{"compound": "Sc3BN", "space_group": "P3m1", "method": "linear response in PBEsol", "λe-ph": 0.58}
{"compound": "In2TcZr2Li", "space_group": "P4/mmm", "method": "linear response in PBEsol", "λe-ph": 0.84}